Simulation summary

| Formula | Symmetry | Method | Average volume per atom [Å³/atom] |
|---|---|---|---|
| ordered W0.5Mo0.5Se2 | Pmma, #51 | PBE+D3(BJ) | 19.8 |